* Mo6B3C (Amm2), -0.5% biaxial strain in the (001) plane: r2SCAN lattice constant a 3.117 Å, cell parameter along the b axis 8.386 Å, length of lattice vector c 8.562 Å, calculated density 9.203 g/cm3, mean distance to the closest neighbouring atom 2.201 Å, maximum first-shell bond length around carbon 2.408 Å
* GeSi5 (P3m1), -0.75% biaxial strain in the (0001) plane: HSE06 calculated minimum vertical band gap 2.280 eV
* ScHf2Ir3 (P4/mmm): PBEsol (remark: without LO-TO splitting) ω_max(Γ) 271 cm-1
* BaSnS3 (R-3c): PBEsol Hill shear modulus 12.23 GPa, E_VRH 34.45 GPa, elastic stiffness coefficient c11 95.39 GPa, elastic stiffness coefficient c12 62.17 GPa, elastic stiffness coefficient c13 42.93 GPa
* PbZnSe2 (Pmn2_1): r2SCAN calculated density 6.280 g/cm3, mean distance to the closest neighbouring atom 2.542 Å, lattice constant a 4.125 Å, cell parameter along the b axis 10.51 Å, length of lattice vector c 5.250 Å, average distance from the Pb site to its 4 nearest neighbors 3.026 Å
* Ge2Sn4SiC (Amm2), +0.8% [100] uniaxial strain: PBEsol atomic volume 25 Å3/atom
* RbCsMgBr3Cl (Imm2): vdW-DF2 mixing enthalpy with respect to I4mm RbCsMgCl4 and I4mm RbCsMgBr4 -11.32 meV/atom
* WMo2VC4 (Pmm2): r2SCAN near-Fermi-level density of states (DOS, window half-width ≈ 0.2 eV) 0.433 states/eV per atom
* IrPt (I4_1/amd): HSE03 near-Fermi-level density of states (DOS, window half-width ≈ 0.2 eV) 0.885 states/eV per atom, Fermi-surface average of vF 5.329 10⁵ m/s
* Rb2V2Br5Cl (Amm2): WC (remark: not the ground state; doubtful: it includes the strain energy of another functional's geometry) formation energy per atom -1.4 eV atom⁻¹
* titanium(II) selenide (P-6m2): HSE12 calculated band-gap energy 0.0 eV
* YAgO2 (P2/m): MACE-MPA-0 (machine-learned potential) wavenumber of the lowest-lying optical phonon at the Brillouin zone centre (negative if imaginary) -91.70 cm-1
* Cd4ZnHgSe6 (P1): PET-OMat-S+D3(BJ) (machine-learned potential) atomic volume 28 Å3/atom
* HgCd2Zn3Te6 (P3m1): r2SCAN atomic volume 32 Å3/atom
* Ta2Zr5 (I4/mmm): rev-vdW-DF2 near-Fermi-level density of states (DOS, window half-width ≈ 0.2 eV) 1.478 states/eV per atom
* Pb4HgSe2Te3 (R3m): MACE-MPA-0 (machine-learned potential) atomic volume 32 Å3/atom